Calculated properties

We ran hybrid DFT (HSE06) on wurtzite ZnSe ([1-100] axis strained uniaxially by -2.25%) and found that its conduction-band effective mass is 0.13 mₑ. Experiment gives unstrained ZnSe (cubic, F-43m) an electron mass of 0.17 m_e. When Mg8SeTe7 in Fmm2, orthorhombic (biaxial ε_∥ = +1.5%, (100) plane) is calculated with WC, the conduction-band effective mass is 0.17 mₑ. When KInBr3 in R3, rhombohedral (same cell size and shape as KInCl3) is calculated with WC, the conduction-band effective mass is 0.31 mₑ. When Sr2CaB2Se6 in C2/m, monoclinic (same cell size and shape as Ba2CaB2Se6) is calculated with DFT (LDA), the conduction-band effective mass is 0.86 mₑ. When ScOF in Pmmn, orthorhombic is calculated with rev-vdW-DF2 (remark: doubtful), the conduction-band effective mass is 1.83 mₑ. We ran DFT-PBEsol on FrK2AgAu2Bi2 in C2/m, monoclinic and found that its conduction-band effective mass is 0.16 mₑ. When Cs3RbSe2 in Ibam is calculated with DFT (LDA), the conduction-band effective mass is 0.39 mₑ. When SnBrI in Pnma, orthorhombic (biaxial ε_∥ = +1%, (001) plane) is calculated with rVV10, the conduction-band effective mass is 0.41 mₑ. We ran hybrid DFT (HSE06) on Sr2HfTiO6 in I4/m, tetragonal (+1.5% shear, axes [001] and [110]) and found that its conduction-band effective mass is 0.71 mₑ. We ran DFT-PBEsol on La3CuPbS7 in P63, hexagonal and found that its conduction-band effective mass is 0.65 mₑ. When MgPb4SSe4 in I4/m, tetragonal (under 6 GPa) is calculated with GLLB-SC, the conduction-band effective mass is 0.22 mₑ. When Rb2CuBr7 in I4/mmm, tetragonal is calculated with hybrid DFT (HSE06), the conduction-band effective mass is 0.39 mₑ.